Calculated properties

formula & system & theory & remark & result \\
\hline
reaction Zr(MeCp)* → Zr* + (MeCp)* on Al-terminated D023-ZrAl3(110) & - & harmonic transition-state theory on RPBE//rev-vdW-DF2 & - & base-10 logarithm of the forward reaction rate constant in s⁻¹ at 200 °C -13.2; base-10 logarithm of the forward reaction rate constant in s⁻¹ at 300 °C -8.8; base-10 logarithm of the forward reaction rate constant in s⁻¹ at 400 °C -5.7; log10(k$_{rev}$/s⁻¹) at 300 °C, per site at unit coverages 8.2 \\
a-Si$_{3}$N$_{4}$ with 4.3 NH$_{2}$/nm² and 4.3 NH/nm² & etch step (*N)2(*NH)Si(OH) + H2O(g) → (*N)(*NH)Si(OH)2 + *NH (H2O breaking the Si-N back bond (to *N)), reacting Si: initial d(Si-O) = 1.64 Å, d(Si-N) = 1.71, 1.79, 1.86 Å, 1.86 Å bond broken, 1.16 nm² supercell & rev-vdW-DF2//r2SCAN+rVV10 & not checked against measurements; one patch of a glass that a learned potential made; one site of one small amorphous model; the surface is metastable, as it has a lower form & reactant adsorption energy (negative if bound) -0.74 eV \\